Computed values

## Cu3Ta7O19 (P63/m, No. 176)
r²SCAN results
⟨q_Bader⟩(Cu): 0.70 e
⟨q_Bader⟩(Ta): 3.07 e
⟨q_Bader⟩(O): -1.24 e